Q: What does HSE06 give for Zn_Cu (next to 3 In and 6 Y) in InCuY [P31m, trigonal] (1/9 substitution)?
A: The substitution energy E_sub is -0.04 eV.

Q: What does HSE06 give for a (0001) film of Sc4Ir2Si (about 15 Å thick (on the ordered crystal's own axes), with Ti for the outermost Sc)?
A: The total magnetic moment per atom is 0.14 μ_B/atom.